- SrIr2As2 (space group I4/mmm, No. 139): DFT (r2SCAN) (remark: metallic, and in good metals electrons carry most of the heat) bulk modulus divided by modulus of rigidity 2.60, P-wave velocity VP 4.33 km s⁻¹, transverse sound velocity 2.18 km s⁻¹, Debye sound velocity vD 2.45 km s⁻¹, Debye temperature θD 271 K, glass limit of κ_lat 0.67 W m-1 K-1
- KHAs2O6 (space group P21/c, No. 14): DFT (r2SCAN) bulk modulus divided by modulus of rigidity 2.06, P-wave velocity VP 4.37 km s⁻¹, transverse sound velocity 2.37 km s⁻¹, Debye sound velocity vD 2.64 km s⁻¹, Debye temperature θD 331 K, glass limit of κ_lat 0.90 W m-1 K-1
- BaRh2O4 (space group Pmmn, No. 59): DFT (r2SCAN) bulk modulus divided by modulus of rigidity 2.88, P-wave velocity VP 5.35 km s⁻¹, transverse sound velocity 2.61 km s⁻¹, Debye sound velocity vD 2.93 km s⁻¹, Debye temperature θD 359 K, glass limit of κ_lat 0.99 W m-1 K-1
- RbLiCdS2 (space group I-4m2, No. 119): r²SCAN+rVV10 bulk modulus divided by modulus of rigidity 1.82, P-wave velocity VP 3.72 km s⁻¹, transverse sound velocity 2.10 km s⁻¹, Debye sound velocity vD 2.33 km s⁻¹, Debye temperature θD 241 K, glass limit of κ_lat 0.53 W m-1 K-1
- Ba2Sc2Sb2S (space group I4/mmm, No. 139): r²SCAN+rVV10 (remark: metallic, and in good metals electrons carry most of the heat) bulk modulus divided by modulus of rigidity 1.76, P-wave velocity VP 3.97 km s⁻¹, transverse sound velocity 2.26 km s⁻¹, Debye sound velocity vD 2.51 km s⁻¹, Debye temperature θD 240 K, glass limit of κ_lat 0.49 W m-1 K-1
- Ca4NiZn3 (space group Pmm2, No. 25): DFT (r2SCAN) (remark: metallic, and in good metals electrons carry most of the heat) bulk modulus divided by modulus of rigidity 2.17, P-wave velocity VP 4.14 km s⁻¹, transverse sound velocity 2.21 km s⁻¹, Debye sound velocity vD 2.47 km s⁻¹, Debye temperature θD 252 K, glass limit of κ_lat 0.56 W m-1 K-1
- SrInAl (space group C2/m, No. 12): DFT (r2SCAN) (remark: metallic, and in good metals electrons carry most of the heat) bulk modulus divided by modulus of rigidity 1.47, P-wave velocity VP 4.24 km s⁻¹, transverse sound velocity 2.53 km s⁻¹, Debye sound velocity vD 2.80 km s⁻¹, Debye temperature θD 276 K, glass limit of κ_lat 0.57 W m-1 K-1
- Y2Ni4SnGe3 (space group P-4m2, No. 115): DFT (r2SCAN) (remark: metallic, and in good metals electrons carry most of the heat) bulk modulus divided by modulus of rigidity 2.61, P-wave velocity VP 5.06 km s⁻¹, transverse sound velocity 2.55 km s⁻¹, Debye sound velocity vD 2.86 km s⁻¹, Debye temperature θD 334 K, glass limit of κ_lat 0.87 W m-1 K-1
- BaCa2Ag4 (space group Immm, No. 71): DFT (r2SCAN) (remark: metallic, and in good metals electrons carry most of the heat) bulk modulus divided by modulus of rigidity 2.34, P-wave velocity VP 3.29 km s⁻¹, transverse sound velocity 1.72 km s⁻¹, Debye sound velocity vD 1.92 km s⁻¹, Debye temperature θD 188 K, glass limit of κ_lat 0.41 W m-1 K-1
- TaMnFeSn (space group F-43m, No. 216): DFT (r2SCAN) bulk modulus divided by modulus of rigidity 1.78, P-wave velocity VP 4.76 km s⁻¹, transverse sound velocity 2.70 km s⁻¹, Debye sound velocity vD 3.00 km s⁻¹, Debye temperature θD 360 K, glass limit of κ_lat 0.92 W m-1 K-1
- CuNbO3 (space group C2/m, No. 12): DFT (r2SCAN) bulk modulus divided by modulus of rigidity 2.08, P-wave velocity VP 4.16 km s⁻¹, transverse sound velocity 2.25 km s⁻¹, Debye sound velocity vD 2.51 km s⁻¹, Debye temperature θD 312 K, glass limit of κ_lat 0.84 W m-1 K-1
- Sr3Al2MoO9 (space group P-3m1, No. 164): DFT (r2SCAN) bulk modulus divided by modulus of rigidity 1.62, P-wave velocity VP 7.65 km s⁻¹, transverse sound velocity 4.45 km s⁻¹, Debye sound velocity vD 4.94 km s⁻¹, Debye temperature θD 655 K, glass limit of κ_lat 1.8 W m-1 K-1